Simulation summary

## Ba2Pt2Al in C2/c, No. 15
r2SCAN results
density of electronic states at εF: 0.25 per eV per atom

## Na2CuHgF6 in P2_1/c, No. 14
r2SCAN results
electron effective mass along the b axis: 3.3 mₑ
electron m* (∥ a): 6.9 mₑ

## Tl2CdBr3Cl in Immm, No. 71
r2SCAN+rVV10 results
volume per atom: 32.4 Å³ per atom

## Ba2PbZrO6 in Fm-3m, No. 225
HSE06 results
calculated Eg^dir: 3.89 eV
calculated E_gap with SO coupling: 3.87 eV
calculated spin-orbit-corrected direct band-gap energy: 3.92 eV

## CaRu2As2 in I4/mmm, No. 139
r2SCAN results
average Bader volume per Ca atom: 13.7 Å^3
average Bader volume per Ru atom: 18.7 Å^3
average Bader volume per As atom: 19.7 Å^3

## AgAuS2 in P2_1/c, No. 14
r2SCAN results
dNN(Au–S): 2.36 Å
dNN(Ag–S): 2.46 Å

## BaSr2As6 in Cmmm
r2SCAN+rVV10 results
Re(ε) at 633 nm: -1.2
imaginary permittivity ε″ at 633 nm: 7.8

## RbBaUO4 in I4mm, No. 107
r2SCAN+U results
electric field gradient (EFG) Vzz at rubidium nuclei: -2.68 ×10²¹ V/m²
EFG asymmetry (Rb): 0.00
modulus of the rubidium nuclear quadrupole coupling e²Qq/h: 8.66 MHz
frequency of the uppermost Rb NQR line: 4.33 MHz
electric field gradient (EFG) Vzz at barium nuclei: -9.46 ×10²¹ V/m²
EFG asymmetry (Ba): 0.00